Rb2CsScF6 (space group I4/m), +2.4% equibiaxial strain in (110); PBEsol; volume 20.7 Å³/atom
InSc3O6 (space group Cm); RPBE; calculated smallest direct gap 3.757 eV